Simulation summary

| Formula | Space group | Theory | Remark | Result |
|---|---|---|---|---|
| Mo5Mn(110) | P4/mmm, #123 | DFT-r2SCAN | - | specific surface energy 2.77 J m⁻² |
| K2Zn3SiAs4 | Ibam | DFT-r2SCAN | - | ρ 4.26 g/cc; ΔE vs. competing phases 8 meV per atom; E_coh 2.69 eV/atom |
| ZnIn2SnP4 | I-42m, #121 | r2SCANh | without LO-TO splitting | highest Γ-point phonon frequency 360 1/cm |
| BaMgGe | P4/nmm | r2SCAN+rVV10 | - | shear modulus of elasticity 25 GPa; E 62 GPa |